Simulation summary

Task: estimate the DFT (r2SCAN) result for GaH$_2$P$_3$O$_{10}$ (space group P2$_1$/c).
Answer: m$_e$* 0.55 mₑ